First-principles data

Task: estimate the LAK on r²SCAN geometries result for an O atom (bonded to 2 In and 1 Zn; 2.92 Å from the defect) at an O vacancy holding one H (charge +1; as H on metal; the missing O was bonded to 1 Ga and 3 Zn; nearest metals Zn at 1.8 Å, Zn at 1.9 Å, Zn at 2.6 Å, Ga at 3.0 Å and In at 3.4 Å) in amorphous InGaZnO₄ (a-InGaZnO₄) (remark: such values missed their lab check; a learned potential made the glass).
Answer: quadrupole coupling C_Q of ¹⁷O 5.49 MHz